Calculated properties

Calculations on Cu$_4$P$_4$As$_7$N (P1) with PBEsol yield an atomic volume of 18.2 Å³ per atom.